When strontium incorporated on the potassium sublattice (Sr_{K}) (6-fold site) in PtK₄P₂ [R3̄m] (1 in 16) is calculated with r2SCAN meta-GGA, the lattice constant a is 5.482 Å, the lattice constant c is 26.91 Å, the mean distance from the doped site to its 6 nearest neighbours is 3.206 Å and the change in volume per atom is -1.012 %. We ran DFT (PBEsol) on boron incorporated on the carbon sublattice (B_{C}) in RuU₂C₂ [I4/mmm] (1 in 10) and found that its lattice constant a is 3.403 Å, its lattice constant c is 12.34 Å, its mean distance from the doped site to its 6 nearest neighbours is 2.389 Å and its change in volume per atom is 0.509 %. We ran DFT (PBEsol) on zirconium incorporated on the iron sublattice (Zr_{Fe}) (4-fold site) in Fe₃O₄ (iron(II,III) oxide) [Fd3̄m] (4.17% Zr) (remark: doubtful: the cells may be in different spin or electronic states, so their differences needn't come from the stated change) and found that its lattice constant a is 8.381 Å, its mean distance from the doped site to its 4 nearest neighbours is 1.972 Å and its change in volume per atom is 13.02 %. We ran r2SCAN meta-GGA on In2Al4P5Sb [P3m1] and found that its lattice constant a is 4.053 Å and its lattice constant c is 19.90 Å. When hafnium incorporated on the rhodium sublattice (Hf_{Rh}) in A15 RhCr₃ [Pm3̄n] (12.5% Hf) is calculated with DFT (PBEsol), the lattice constant a is 4.600 Å, the mean distance from the doped site to its 12 nearest neighbours is 2.644 Å and the change in volume per atom is 1.762 %. When Ag2In [Pnma] is calculated with r2SCAN meta-GGA, the lattice constant a is 6.007 Å, the lattice constant b is 4.245 Å, the lattice constant c is 8.878 Å, the density is 9.700 g/cm³, the mean distance to the nearest neighbour is 2.932 Å and the shortest distance between two atoms is 2.918 Å. When Sb substituting for As in Pa3As4 [I-43d] (1 in 16) is calculated with r2SCAN meta-GGA, the lattice constant a is 8.601 Å, the mean distance from the doped site to its 9 nearest neighbours is 3.119 Å and the change in volume per atom is 1.352 %. We ran r2SCAN meta-GGA on Co substituting for V in scheelite-type YVO4 [I41/a] (1 in 4) and found that its lattice constant a is 5.042 Å, its lattice constant c is 11.17 Å, its mean distance from the doped site to its 4 nearest neighbours is 1.733 Å and its change in volume per atom is 0.239 %. We ran r2SCAN meta-GGA on zinc incorporated on the aluminum sublattice (Zn_{Al}) (next to 4 Sb) in Al₃In₄As₂Sb₅ [Cm] (1 in 9) and found that its lattice constant a is 7.638 Å, its lattice constant b is 4.411 Å, its lattice constant c is 25.54 Å, its mean distance from the doped site to its 4 nearest neighbours is 2.648 Å and its change in volume per atom is -0.547 %. We ran DFT (PBEsol) on Fe₃Si (triiron silicide) [P6₃/mmc] and found that its lattice constant a is 4.908 Å, its lattice constant c is 4.064 Å, its density is 7.664 g/cm³, its mean distance to the nearest neighbour is 2.450 Å and its shortest distance between two atoms is 2.449 Å. In the lab, Fe3Si (cubic, Fm-3m) shows a density of 7.23 g/cm³. We ran HSE06 hybrid DFT on Zn2SeTe [R3m] and found that its lattice constant a is 4.194 Å and its lattice constant c is 20.53 Å. We ran DFT (PBEsol) on Hf substituting for Ta in MgTaRh2 [P4/mmm] (1 in 8) and found that its lattice constant a is 3.173 Å, its lattice constant c is 6.138 Å, its mean distance from the doped site to its 8 nearest neighbours is 2.717 Å and its change in volume per atom is 0.768 %. We ran r2SCAN meta-GGA on lead incorporated on the molybdenum sublattice (Pb_{Mo}) in MoW₃ [C2/m] (1 in 8) and found that its lattice constant a is 10.54 Å, its lattice constant b is 8.987 Å, its lattice constant c is 2.753 Å, its mean distance from the doped site to its 8 nearest neighbours is 2.836 Å and its change in volume per atom is 1.235 %. We ran r2SCAN meta-GGA on AlKS₂ [C2] and found that its lattice constant a is 12.13 Å, its lattice constant b is 7.035 Å and its lattice constant c is 5.827 Å. When Ba substituting for Sr in Sr2Ag4GaSn3 [C222] (1 in 6) is calculated with r2SCAN meta-GGA (remark: doubtful: the k-mesh, or the interpolation on it, may be too coarse), the lattice constant a is 6.627 Å, the lattice constant b is 6.608 Å, the lattice constant c is 11.38 Å and the change in volume per atom is 1.535 %. We ran r2SCAN meta-GGA on cadmium incorporated on the titanium sublattice (Cd_{Ti}) in Pd₃Ti₂ [C2/m] (1 in 12) and found that its lattice constant a is 4.640 Å, its lattice constant b is 14.43 Å, its lattice constant c is 4.641 Å, its mean distance from the doped site to its 12 nearest neighbours is 2.939 Å and its change in volume per atom is 0.831 %.